{"formula": "monoclinic ordered TiSi0.5Ge1.5", "sg": "Pc", "xc": "GGA-PBEsol", "energy of formation [eV/atom]": -0.54}
{"formula": "orthorhombic Pb3CdSeTe3", "sg": "Pmmm", "xc": "PET-OMat-S (machine-learned potential)", "energy of formation [eV/atom]": -0.41}
{"formula": "cubic zirconium monotelluride", "sg": "Fm-3m", "xc": "LDA", "remark": "doubtful: it includes the strain energy of another functional's geometry", "energy of formation [eV/atom]": -0.59}
{"formula": "orthorhombic ordered IrGe0.5Si0.5", "sg": "Pmn21", "xc": "r²SCAN", "remark": "doubtful: it includes the strain energy of another functional's geometry", "energy of formation [eV/atom]": -0.52}
{"formula": "KScZr2O6", "sg": "P4/mmm", "xc": "r²SCAN", "energy of formation [eV/atom]": -3.12}
{"formula": "tetragonal Co2GaSn", "sg": "P4/mmm", "xc": "GGA-PBEsol", "remark": "doubtful: it includes the strain energy of another functional's geometry", "energy of formation [eV/atom]": -0.08}
{"formula": "tetragonal ordered Ba0.5Ca0.5ZrO3", "sg": "P4/mmm", "xc": "LAK", "remark": "doubtful: it includes the strain energy of another functional's geometry", "energy of formation [eV/atom]": -3.55}
{"formula": "sylvanite (AuAgTe4)", "xc": "r²SCAN", "remark": "doubtful: it includes the strain energy of another functional's geometry", "energy of formation [eV/atom]": -0.07}
{"formula": "ScSbSe2Te", "sg": "R3m", "xc": "PBE+D3(BJ)", "energy of formation [eV/atom]": -0.92}
{"formula": "tetragonal LiCdH2", "sg": "P4/mmm", "xc": "vdW-DF", "energy of formation [eV/atom]": 0.09}
{"formula": "tetragonal Mo2Ti3N5", "sg": "I4/mmm", "xc": "LAK", "remark": "doubtful: it includes the strain energy of another functional's geometry", "energy of formation [eV/atom]": -1.15}
{"formula": "orthorhombic ordered Sn0.125Ge0.875", "sg": "Pmm2", "xc": "LDA", "energy of formation [eV/atom]": 0.05}